Computed values

We ran r²SCAN+rVV10 on HfC(100)/c-BN(100) (remark: this method failed a lab check: work of separation) and found that its work of separation is 2.17 J/m².